Formula; Symmetry; Method; Result
RhRuSe4; P21/c; r²SCAN; "free-carrier plasma energy without interband screening 2.62 eV; minimum principal-axis bare plasma energy ħω_p,min 2.22 eV; lowest plasmon excitation energy 6.93 eV; solar absorptance α_s (opaque) 56 %; luminous transmittance T_lum for a 10 nm thin film 22 %; spectral extent of optical hyperbolicity 0.00 eV"
HfTiMnIr; F-43m; r²SCAN; "free-carrier plasma energy without interband screening 2.64 eV; lowest plasmon excitation energy 14.74 eV; solar absorptance α_s (opaque) 43 %; luminous transmittance T_lum for a 10 nm thin film 12 %; average interband dielectric loss factor ε″ over the 800–2500 nm band 22"